| Compound | Symmetry | Method | Shear modulus μ [GPa] | Young's modulus of elasticity [GPa] |
|---|---|---|---|---|
| zinc molybdenum oxide | #2 | r²SCAN | 28 | 73 |
| ScHf2TaC4 | #166 | r²SCAN | 182 | 435 |
| Y3CO | #70 | r²SCAN | 61 | 152 |
| Y10AuP5S4 | #123 | r²SCAN | 55 | 137 |
| Ag2Zn2SiO5 | #5 | r²SCAN | 28 | 78 |
| Zr6BeAl3C8 | #6 | r2SCAN+rVV10 | 163 | 390 |
| ZrNb2Te6 | #162 | r2SCAN+D4 | 21 | 49 |
| La6RhO12 | #148 | r²SCAN | 51 | 135 |
| β-manganese monosulfide | #216 | r2SCAN+rVV10 | 17 | 47 |
| FeVO4 | P-1 | r2SCAN+U | 69 | 180 |
| CoGaB2O6 | #15 | r2SCAN+U | 175 | 432 |
| molybdenum triboride | #166 | r²SCAN | 234 | 550 |
| YNiAs | #194 | GGA-PBEsol | 62 | 160 |
| CuPd4O5 | P42/m | r2SCAN+U | 38 | 106 |
| Ag2AuTaTe4 | P-42m | r2SCAN+rVV10 | 12 | 32 |
| O3-NaTiO2 | - | r²SCAN | 85 | 210 |
| PaAsSe | #129 | r2SCAN+rVV10 | 54 | 135 |
| ZnSc3N2 | #194 | r²SCAN | 63 | 162 |
| In2Ga2Hf5O16 | #12 | r²SCAN | 77 | 202 |
| CsGaSb3As | Pnma | r2SCAN+rVV10 | 20 | 48 |
| Hf2N | P-3m1 | r²SCAN | 112 | 280 |
| Ni3InSn2 | #191 | r²SCAN | 59 | 153 |
| Na2SnGeI3Br3 | #146 | r2SCAN+rVV10 | 8 | 20 |
| MgGaCrO4 | #91 | r2SCAN+U | 100 | 256 |